Calculated properties

1. reaction MoF* → Mo* + F* on Mo(110) precovered with 10.7 F per nm², 1.12 nm² of surface per periodic cell: optB88-vdW//rev-vdW-DF2 (remark: this method puts whole depositions too far uphill; the layer rearranges into a higher form than its reference, and a lower one may exist; the layer has a lower arrangement that the search missed) ΔE_rxn (species adsorbed separately) 0.13 eV
2. CH₃CH₂OH* → CH₃CHOH* + H* on Ni(111): rev-vdW-DF2 (remark: not checked against measurements) ΔE_rxn (species adsorbed separately) 0.07 eV
3. the reaction cyclo[CH2CH2CH2CH2CH]* → cyclo[CH2CH2CH2CHCH]* + H* on Al-terminated γ-TiAl(110): r2SCAN+rVV10//rev-vdW-DF2 (remark: not checked against measurements; the slab's lower magnetic state isn't used) ΔE_rxn (species adsorbed separately) -0.19 eV
4. chlorine-passivated (2×1) reconstruction of the germanium (001) surface, outside the reaction site, reaction GaCl3(g) → GaCl2* + Cl* (dissociative adsorption) at the two atoms of one dimer (bare Ge and bare Ge), cell cross-section 2.56 nm² parallel to the surface: RPBE//r2SCAN+rVV10 (remark: not checked against measurements) energy change on going from the separated reactants to the product -0.54 eV
5. reaction Ru(C6H6)* + O* → Ru* + cyclo[CH(O)CHCHCHCHCH]* on Ru(0001): r2SCAN+rVV10//rev-vdW-DF2 (remark: this method puts whole depositions too far uphill) ΔE_rxn (species adsorbed separately) 1.00 eV
6. reaction Mo(Cp)* → Mo* + (Cp)* on Si-terminated Mo3Si(110): optB88-vdW//rev-vdW-DF2 (remark: this method puts whole depositions too far uphill) ΔE_rxn (species adsorbed separately) 2.08 eV
7. dimer-reconstructed Si(100)-(2×1) surface with each dimer atom capped by one F, etch step (*Si)2(*SiF)SiF → the surface without it + SiF2(g) (SiF2 leaving, with its neighbour's F), simulation cell with a 1.18 nm² cross-section parallel to the surface: r2SCAN+rVV10 (remark: this method missed its lab check on desorption; for the first to leave a perfect terrace; other bonds change too) reaction energy including product desorption 4.92 eV
8. dissociation step *CH₃C → *CH₃ + *C on the Si-terminated (111) facet of CoSi₂: optB88-vdW//rev-vdW-DF2 (remark: not checked against measurements; the surface itself rearranges) ΔE_rxn (species adsorbed separately) 0.52 eV
9. bond-breaking step that turns adsorbed CH₃CHCHC(CH₃)O into adsorbed CH₃CCHC(CH₃)O plus hydrogen adatom on Al/Ir-terminated IrAl(110): rev-vdW-DF2 (remark: not checked against measurements) ΔE_rxn (species adsorbed separately) -0.12 eV
10. a-HfO₂ with a surface OH coverage of 6.7 per nm², reaction O-H* + HfCp2Me2 → O-Hf(C5H5)Me2* + CpH (HfCp2Me2 = bis(cyclopentadienyl)dimethylhafnium) at a full inhibitor layer of (dimethylamino)trimethylsilane (bound by SiMe3(NMe2) + H* → SiC3H9* + C2H7N; 2.5 per nm²), less one molecule per cell,, cell footprint 1.19 nm²: r2SCAN+rVV10 (remark: not checked against measurements; one patch of a glass that a learned potential made) reaction energy before product desorption, relative to the separated reactants -1.09 eV, reaction energy including product desorption, relative to the separated reactants -0.68 eV
11. splitting of chemisorbed RuH(PF₃)₂ into adsorbed Ru(PF₃)₂ and a hydrogen adatom on Al-terminated RuAl(100): r2SCAN+rVV10//rev-vdW-DF2 (remark: this method puts whole depositions too far uphill) ΔE_rxn (species adsorbed separately) 0.56 eV
12. CH₃CH* → CH₃* + CH* on Rh(111): RPBE//rev-vdW-DF2 (remark: not checked against measurements) ΔE_rxn (species adsorbed separately) 0.06 eV
13. the reaction TiI2* + H* → TiI* + HI* on Al-terminated Al3Ti(110): RPBE//rev-vdW-DF2 (remark: this method puts whole depositions too far uphill) ΔE_rxn (species adsorbed separately) 1.61 eV
14. Si₂N₂O in the amorphous state, reaction Si-O + H2O → Si-OH + H-O of one molecule with one Si-O bond, min. found across such bonds: rev-vdW-DF2 on r2SCAN+rVV10 geometries (remark: the same calculation in r2SCAN+rVV10 missed its lab check on reaction energies; a learned potential made the glass) energy change on reaction, starting from the free gas and the gas-free glass (negative when favoured) -0.70 eV
15. reaction SiCH3* + H* → CH4* + Si* on Si-terminated C54-TiSi2(111): rev-vdW-DF2 (remark: not checked against measurements; the surface itself rearranges) ΔE_rxn (species adsorbed separately) 0.19 eV
16. CF₂CO* → CF₂* + CO* on Ir(211): optB88-vdW//rev-vdW-DF2 (remark: not checked against measurements) ΔE_rxn (species adsorbed separately) -1.76 eV
17. hydrogenated amorphous silicon carbonitride (SiCN:H) with 21% H (modelled as Si46N32C26H28), reaction Si-H + NH3 → Si-NH2 + H2 of one molecule with one Si-H bond, at one 1.47 Å bond picked as typical, with the attacked Si bonded to 1 H, 2 N and 1 C, and the leaving H to 1 Si: rev-vdW-DF2 on r2SCAN+rVV10 geometries (remark: the same calculation in r2SCAN+rVV10 missed its lab check on reaction energies; the glass is a bond-switching model; this glass's gap and easiest reactions may be those of defects) reaction energy ΔE (from the isolated molecule and bare glass, byproduct released as gas, negative if favorable) 0.06 eV
18. reaction Si2H6* + I* → SiH3SiH2* + HI* on Si-terminated TaSi2(10-12) precovered with 6.5 I per nm², 1.53 nm² of surface per periodic cell: r2SCAN+rVV10//rev-vdW-DF2 (remark: not checked against measurements; the surface itself rearranges; an adsorbed state may be short-lived; the search may have missed a lower arrangement of the layer) ΔE_rxn (species adsorbed separately) 0.76 eV
19. W(110) (clean surface), reaction [C2H5O]* + Mo(PhEt)2 → [C2H5O]Mo(PhEt)* + PhEt (Mo(PhEt)2 = bis(ethylbenzene)molybdenum) at a full inhibitor layer of ethanol (bound by EtOH → C2H5O* + ½ H2; 6.7 per nm²), less one molecule per cell,, cell footprint 1.48 nm²: optB88-vdW//r2SCAN+rVV10 (remark: not checked against measurements; the reference layer relaxed to a lower form) reaction energy including product desorption, relative to the separated reactants 2.46 eV
20. porous organosilicate glass (SiCOH) with two methyl groups to three Si (modelled as Si27C18O45H54), reaction Si-O + HBr → Si-Br + H-O of one molecule with one Si-O bond, at one 1.64 Å bond picked for a low transition state, with the attacked Si bonded to 3 O and 1 C, and the leaving O to 2 Si at an angle of 128° to the bond: rev-vdW-DF2 on r2SCAN+rVV10 geometries (remark: the same calculation in r2SCAN+rVV10 missed its lab check on reaction energies; the glass is a bond-switching model) energy change on reaction, starting from the free gas and the gas-free glass (negative when favoured) -0.17 eV
21. reaction Sc(CH3NC(CH3)NCH2)(Me-amd)* → Sc(Me-amd)* + CH3NC(CH3)NCH2* on Sc/Si-terminated ScSi(010) (axes c < a < b), Me-amd: N,N'-dimethylacetamidinate: optB88-vdW//rev-vdW-DF2 (remark: this method puts whole depositions too far uphill; the program warned about an electronic state) ΔE_rxn (species adsorbed separately) 1.69 eV
22. amorphous SiOCN (hydrogen content 11 at.%, cell composition Si₄₀O₄₀N₁₈C₁₀H₁₄), reaction Si-O + NH3 → Si-NH2 + H-O of one molecule with one Si-O bond, attack on Si bonded to 3 O and 1 N, cleaving one typical 1.62 Å bond to O that bridges 2 Si at 120°: r2SCAN+rVV10 (remark: this method missed its lab check on reaction energies; the glass is a bond-switching model; the attacked bond doesn't fully break) energy change on reaction, starting from the free gas and the gas-free glass (negative when favoured) 1.52 eV
23. reaction Mo(NH3)(Cp)* → Mo(NH2)(Cp)* + H* on Mo/N-terminated β-Mo2N(001): optB88-vdW//rev-vdW-DF2 (remark: this method puts whole depositions too far uphill) ΔE_rxn (species adsorbed separately) -1.31 eV
24. the reaction SiCl3I* → SiCl2I* + Cl* on Si-terminated MnP-type RhSi(011) (axes b < a < c): optB88-vdW//rev-vdW-DF2 (remark: not checked against measurements) ΔE_rxn (species adsorbed separately) -1.44 eV
25. dissociation of SiCl₂N(C(CH₃)(NCH(CH₃)₂))(CH(CH₃)₂)* into iPr-amd* and SiCl₂* on Ni-terminated δ-Ni₂Si(100) (b < a < c setting), iPr-amd: N,N'-diisopropylacetamidinate: optB88-vdW//rev-vdW-DF2 (remark: not checked against measurements) ΔE_rxn (species adsorbed separately) -0.06 eV
26. a-SiO₂ with a surface OH coverage of 4.1 per nm², reaction Ru(tmm)(CO)3 → Ru(tmm)(CO)2* + CO (Ru(tmm)(CO)3 = tricarbonyl(trimethylenemethane)ruthenium) at a full inhibitor layer of 2,2,6,6-tetramethyl-3,5-heptanedione (enol) (bound by Hthd + OH* → C11H19O2* + H2O; 1.4 per nm²), less one molecule per cell,, cell footprint 1.45 nm²: HSE06-D3(BJ)//r2SCAN+rVV10 (remark: not checked against measurements; one patch of a glass that a learned potential made; the slab has a lower form) reaction energy before product desorption, relative to the separated reactants 0.46 eV, reaction energy including product desorption, relative to the separated reactants 0.76 eV
27. reaction Mo((CH3)3CN)2* → Mo((CH3)3CN)* + (CH3)3CN* on Si-terminated tetragonal MoSi2(112): RPBE//rev-vdW-DF2 (remark: this method puts whole depositions too far uphill) ΔE_rxn (species adsorbed separately) -0.35 eV
28. bond-breaking step that turns adsorbed Al(C₂H₅)Cl₂ into adsorbed Al(C₂H₅)Cl plus chlorine adatom on Al/Rh-terminated RhAl(110): RPBE//rev-vdW-DF2 (remark: this method puts whole depositions too far uphill) ΔE_rxn (species adsorbed separately) -0.08 eV
29. the reaction ScCp2Cl* → Sc(cyclo[CCHCHCHCH])CpCl* + H* on Al/Sc-terminated Al3Sc(111): r2SCAN+rVV10//rev-vdW-DF2 (remark: this method puts whole depositions too far uphill) ΔE_rxn (species adsorbed separately) -0.94 eV
30. Si(001)-(2×1) with SB steps having rebonded edges and H passivation away from the reaction site, reaction Br* + H* → HBr(g) (recombinative desorption) at the two atoms of the upper terrace's last dimer (Ge-Br and Ge-H), cell cross-section 4.73 nm² parallel to the surface: RPBE//r2SCAN+rVV10 (remark: not checked against measurements) ΔE_rxn (separated products) 1.73 eV, reaction energy, final state = products on the surface before desorption 1.73 eV, product desorption energy 0.00 eV
31. clean α-Al₂O₃(0001), etch step CCl4(g) → CCl3 (near the surface, with no covalent bond to it) + Cl (on 1 Al), where the CCl3 is held as a cation (CCl4 breaking its C-Cl bond), simulation cell with a 1.37 nm² cross-section parallel to the surface: RPBE//r2SCAN+rVV10 (remark: not checked against measurements; the product is barely a minimum) energy change from the separated reactants to the product 0.53 eV
32. elementary step SiClOC(CH₃)(CHC(CH₃)(O))* → acac* + SiCl* over the Ni/Si-terminated NiSi(111) slab, acac: acetylacetonate: r2SCAN+rVV10//rev-vdW-DF2 (remark: not checked against measurements) ΔE_rxn (species adsorbed separately) -0.63 eV